Calculated properties

r²SCAN predicts that a (0001) slab of Sn3Cu2 [R-3c, rhombohedral] (10.5 Å thick film) has a WF of 4.28 eV.

GGA-PBEsol gives a (001) slab of W2Sc2C3 [C2/m, monoclinic] (15.5 Å thick film) a WF of 4.35 eV.

HSE gives a (110) slab of PdTi [P4/mmm, tetragonal] (3.9 Å thick film) (remark: doubtful) a WF of 3.90 eV.

GGA-PBEsol predicts that a film with its surfaces parallel to the (100) planes of PtFe3 (around 7 angstroms thick, outermost iron swapped out for molybdenum) has a WF of 5.05 eV.

HSE gives a (001) slab of Pt2Fe [I41/amd, tetragonal] (23.0 Å thick film) (remark: doubtful: the cells may be in different spin or electronic states, so their differences needn't come from the stated change) a WF of 4.96 eV.

GAM predicts that a (100) slab of CuScY [P4/nmm, tetragonal] (11.1 Å thick film) has a WF of 2.78 eV.

r2SCAN+SOC predicts that a (010) slab of AlAg4Au [Cmmm, orthorhombic] (6.3 Å thick film) (remark: doubtful: the k-mesh, or the interpolation on it, may be too coarse) has a WF of 4.38 eV.

r2SCAN+SOC predicts that a (110) slab of AuPdLaCa [F-43m, cubic] (10.2 Å thick film) has a WF of 2.70 eV.

r2SCAN+SOC predicts that a (100) slab of WTa2Zr2C5 [C2/m, monoclinic] (13.8 Å thick film) has a WF of 4.29 eV.

HSE predicts that the (100) surface of Co3NiSiGe [Pmn21] (7.4 Å film) (remark: doubtful) has a WF of 4.60 eV.

r²SCAN gives a (100) slab of Ga2PdRhLa [P4/nmm, tetragonal] (8.7 Å thick film) a WF of 3.82 eV.

r²SCAN predicts that a (110) slab of FeCo [Pm-3m, cubic] (9.9 Å thick film) has a WF of 4.93 eV.

r2SCAN+SOC gives a (11-20) slab of AgAuMgSr [R3m, rhombohedral] (9.4 Å thick film) a WF of 3.46 eV.

GGA-PBEsol predicts that a film with its surfaces parallel to the (100) planes of Ni2MgSi2 (thickness ≈ 11 Å, indices referred to the ordered cell, In substituted for the outermost Mg) has a WF of 4.78 eV.

HSE gives a (010) slab of Co6FeMn5 [Cmmm, orthorhombic] (11.9 Å thick film) a WF of 3.96 eV.

GGA-PBEsol gives a (10-11) slab of hexagonal close-packed aluminium (10.9 Å thick film) a WF of 4.15 eV. When Al (Fm-3m) is measured, the work function is 4.23 eV.